Calculated properties

Formula, Space group, System, Theory, Result
CsBrF2, P63/mmc, -, DFT-HSE06, lattice parameter a 4.902 Å; lattice parameter c 12.38 Å; crystal density 3.233 g/cm³; nearest-neighbor distance averaged over all atoms 2.232 Å; mean nearest-neighbour distance of F 1.959 Å
MgHg2Zn2Te5, R3m, "Sb substituting for Hg (site 1 of 2), 1 in 8", DFT-r2SCAN, substitution energy E_sub 1.9 eV
MgNiO3, "Pnma, no. 62", "(100) facet, thickness t = 10.2 Å", PBEsol+DMFT, theoretical band gap 0.3 eV
LaRhNiSi2, "I-4m2, no. 119", "Cu_Ni, substituted fraction x = 1/5", TM, density of electronic states g(E) within roughly 0.4 eV on either side of the Fermi level 0.765 states/eV per atom
Au8CuIn2, Immm, -, DFT-PBEsol, lowest Γ-point phonon frequency excluding acoustic modes (imaginary reported as negative) 36.37 cm^-1
LiBaBi, "P6_3/mmc, no. 194", "neutral V_Li, periodic cell with 24 atoms", TPSSh, theoretical largest Eg near the Fermi energy 0.782 eV; theoretical HOMO-LUMO energy gap ΔEHL 0.000 eV
L12 Ni3Ge, -, "Au_Ni, dopant: Au, 8.33%", DFT-HSE06, density of electronic states g(E) within roughly 0.4 eV on either side of the Fermi level 0.244 states/eV per atom
YAgSnTe3, P21/m, "(010) surface, 8.5 Å film", HISS+SOC, E_vac − E_VBM 5.6 eV